Calculations on Sr2MgAl3 in Cm, #8 with DFT (r2SCAN) yield a ΔEf of -0.23 eV per atom.
Calculations on HgI2Cl in P1, #1 with SCAN+rVV10 yield a ΔEf of -0.56 eV per atom.
Calculations on MnIrCoGe in F-43m, #216 with PET-OMat-S (machine-learned potential) yield a ΔEf of -0.24 eV per atom.
With hybrid DFT (HSE06), we obtain for TiPd5P in P4/mmm, #123 a ΔEf of -0.75 eV per atom.
Calculations on InGa4AlSb6 in P3m1 with DFT (r2SCAN) yield a ΔEf of -0.23 eV per atom.
Calculations on HfTiMoPd in P4mm, #99 with DFT (PBEsol) yield a ΔEf of -0.44 eV per atom.
With DFT (PBEsol), we obtain for PbGe2Si7 in R3m, #160 a ΔEf of 0.14 eV per atom.
With DFT (PBEsol), we obtain for K2AgAuTe2 in P-6m2, #187 a ΔEf of -0.62 eV per atom.